Simulation summary

According to harmonic transition-state theory on r2SCAN+rVV10//rev-vdW-DF2, the reaction CH3CH(CH3)OH* → CH3CH(CH2)OH* + H* on Mo(110) precovered with 2.9 (CH3)3CN per nm² (1.75 nm² cell) (remark: the same calculation in rev-vdW-DF2 missed its lab check on clean surfaces' barriers; may be too fast, as any rise to the separated fragments isn't counted) has a lg(k$_{fwd}$/s⁻¹) at 200 °C of 4.7, a lg(k$_{fwd}$/s⁻¹) at 300 °C of 6.0, a lg(k$_{fwd}$/s⁻¹) at 400 °C of 6.9 and a log10(reaction probability per collision from the gas) at 300 °C, site blocking by the layer ignored of -6.1.